First-principles data

We ran MVS on La3NiGa5 in P-62m and found that its DOS near E_F (about ±0.2 eV) is 0.434 states/eV per atom.

When AgUP₂ in I4/mmm, tetragonal is calculated with LDA, the DOS near E_F (about ±0.2 eV) is 1.556 states/eV per atom, the spin polarization near E_F is 42.96 % and the maximum local spin moment is 0.892 Bohr magnetons.

We ran r2SCAN on Ni₂PtSc₃ in P4/mmm, tetragonal and found that its DOS near E_F (about ±0.2 eV) is 0.581 states/eV per atom.

When Zr₅Se₄ in I4/m, tetragonal is calculated with PBEsol, the DOS near E_F (about ±0.2 eV) is 0.643 states/eV per atom.

We ran PBEsol on Ba3Cu2O5 in Immm and found that its DOS near E_F (about ±0.2 eV) is 0.211 states/eV per atom.

When Li3LuBi2 in P-3m1 is calculated with r2SCAN, the DOS near E_F (about ±0.2 eV) is 0.045 states/eV per atom.

When Bi₂FeNb₆ in P-62m, hexagonal is calculated with OFR2, the DOS near E_F (about ±0.2 eV) is 0.785 states/eV per atom.

When Sc4RhAu2Ga in R-3m (at 1.5 GPa) is calculated with vdW-DF3-opt1, the DOS near E_F (about ±0.2 eV) is 0.659 states/eV per atom.